When interstitial F next to interstitial F in 4H-SiC in P63mc (4H polytype, charge -1, spin 1/2, about Cs symmetry, nucleus: C with 4 Si at 1.85 to 1.89 Å, 2.7 Å from the atom with the most spin) is calculated with PBEsol on HSE06 geometries (remark: this charge is never the stable one), the isotropic HFCC for ¹³C is 7.94 MHz, the axial component b of the carbon-13 hyperfine tensor (A∥ = a + 2b) is 1.91 MHz and the Voronoi spin population of the atom is 0.016 electrons.
We ran DD-PBE0 on HSE06 geometries on a vacancy of C in C in Fd-3m (charge -1, spin 3/2, about Td symmetry, nucleus: C with 4 C at 1.54 to 1.55 Å, 2.44 Å from the atom with the most spin, mean of 12 alike) and found that its isotropic HFCC for ¹³C is 10.4 MHz, its axial component b of the carbon-13 hyperfine tensor (A∥ = a + 2b) is 1.44 MHz and its Voronoi spin population of the atom is 0.032 electrons.